Simulation summary

Q: What does PBEsol give for Co2PtNi8 (C2/m)?
A: The lowest optical-branch frequency at the BZ center (negative for an imaginary mode) is 132.9 cm-1.

Task: estimate the PBEsol result for CaPdCuGa2 (I-4m2).
Answer: lowest optical-branch frequency at the BZ center (negative for an imaginary mode) 48.23 cm-1

Q: What does PBEsol give for K2MgCoH6 (P-3m1)?
A: The lowest optical-branch frequency at the BZ center (negative for an imaginary mode) is 97.31 cm-1.

Q: What does PET-OMat-S (machine-learned potential) give for MgSc3Au2 (P4/mmm)?
A: The lowest optical-branch frequency at the BZ center (negative for an imaginary mode) is 51.16 cm-1.

Task: estimate the PBEsol result for ZnNi3Sc2 (P6_3/mmc).
Answer: lowest optical-branch frequency at the BZ center (negative for an imaginary mode) 88.11 cm-1

Q: What does PET-MAD-S 1.6 (machine-learned potential) give for Zr4HfC4 (I4/m)?
A: The lowest optical-branch frequency at the BZ center (negative for an imaginary mode) is 122.2 cm-1.

Task: estimate the MACE-MPA-0 (machine-learned potential) result for RbSnCl2I (P-1).
Answer: lowest optical-branch frequency at the BZ center (negative for an imaginary mode) 22.14 cm-1

Q: What does PET-OMat-S (machine-learned potential) give for Ba2AgAuAs2 (P-6m2)?
A: The lowest optical-branch frequency at the BZ center (negative for an imaginary mode) is 52.25 cm-1.

Q: What does MACE-MPA-0 (machine-learned potential) give for AuCo2V2 (P4/mbm)?
A: The lowest optical-branch frequency at the BZ center (negative for an imaginary mode) is 67.27 cm-1.

Q: What does PBEsol give for Ta2Hf2C3 (R3m)?
A: The lowest optical-branch frequency at the BZ center (negative for an imaginary mode) is 69.31 cm-1.

Task: estimate the SevenNet-0 (machine-learned potential) result for InYSe3 (P2_1/m).
Answer: lowest optical-branch frequency at the BZ center (negative for an imaginary mode) 20.53 cm-1

Q: What does MEAM (force field) give for FePt5 (P-62m)?
A: The lowest optical-branch frequency at the BZ center (negative for an imaginary mode) is 86.39 cm-1.

Q: What does EAM (force field) give for Al2PdTi3 (Cmmm) (remark: doubtful: it relaxed to a cell whose proportions differ from the given one's by over 8%)?
A: The lowest optical-branch frequency at the BZ center (negative for an imaginary mode) is 118.6 cm-1.

Q: What does PBEsol give for Cu4Ni3 (C2/m)?
A: The lowest optical-branch frequency at the BZ center (negative for an imaginary mode) is 35.67 cm-1.

Q: What does PBEsol give for Mo5Ta (P-3m1)?
A: The lowest optical-branch frequency at the BZ center (negative for an imaginary mode) is 169.8 cm-1.

Q: What does PBEsol give for La2Ca3 (R-3m)?
A: The lowest optical-branch frequency at the BZ center (negative for an imaginary mode) is 35.24 cm-1.

Task: estimate the PBEsol result for ordered In0.25Ga0.75As0.25Sb0.75 (Cm).
Answer: lowest optical-branch frequency at the BZ center (negative for an imaginary mode) 35.57 cm-1

Q: What does rVV10 give for Nb2WS4Se2 (Cm)?
A: The lowest optical-branch frequency at the BZ center (negative for an imaginary mode) is 119.2 cm-1.

Task: estimate the MEAM (force field) result for Ni4Co (R-3m).
Answer: lowest optical-branch frequency at the BZ center (negative for an imaginary mode) 91.78 cm-1

Q: What does PBEsol give for BaRh2GeP (I4mm)?
A: The lowest optical-branch frequency at the BZ center (negative for an imaginary mode) is 82.60 cm-1.

Task: estimate the PBEsol result for CsAsF4 (C2).
Answer: lowest optical-branch frequency at the BZ center (negative for an imaginary mode) 53.97 cm-1

Q: What does PBEsol give for ordered In0.5Al0.5S (Ima2)?
A: The lowest optical-branch frequency at the BZ center (negative for an imaginary mode) is 17.71 cm-1.

Q: What does PET-MAD-S 1.6 (machine-learned potential) give for PdRa2O3 (Immm)?
A: The lowest optical-branch frequency at the BZ center (negative for an imaginary mode) is 69.17 cm-1.

Q: What does PET-MAD-S 1.6 (machine-learned potential) give for ZnPt2LaSi (P4/nmm)?
A: The lowest optical-branch frequency at the BZ center (negative for an imaginary mode) is 55.15 cm-1.

Task: estimate the PBEsol result for PtIrTiMg (I-4m2).
Answer: lowest optical-branch frequency at the BZ center (negative for an imaginary mode) 121.9 cm-1

Q: What does PET-MAD-S 1.6 (machine-learned potential) give for Zn6Cu6Mg (P6/mmm)?
A: The lowest optical-branch frequency at the BZ center (negative for an imaginary mode) is 38.69 cm-1.

Q: What does PBEsol give for GaZnAg (I4mm)?
A: The lowest optical-branch frequency at the BZ center (negative for an imaginary mode) is 109.1 cm-1.

Q: What does PBEsol give for GaCuTi4N2 (P-6m2)?
A: The lowest optical-branch frequency at the BZ center (negative for an imaginary mode) is 76.28 cm-1.

Task: estimate the PET-OMAD-S (machine-learned potential) result for ordered NbW0.5Mo1.5 (Cmmm).
Answer: lowest optical-branch frequency at the BZ center (negative for an imaginary mode) 123.2 cm-1

Task: estimate the PET-OMat-S (machine-learned potential) result for Mn2TiO6 (P-31m) (remark: not the ground state).
Answer: lowest optical-branch frequency at the BZ center (negative for an imaginary mode) 184.2 cm-1

Task: estimate the PET-OMat-S (machine-learned potential) result for NiCs2Br5 (I4mm).
Answer: lowest optical-branch frequency at the BZ center (negative for an imaginary mode) 28.99 cm-1

Q: What does MACE-MPA-0 (machine-learned potential) give for Sc4SiPS2 (I-4m2)?
A: The lowest optical-branch frequency at the BZ center (negative for an imaginary mode) is 117.3 cm-1.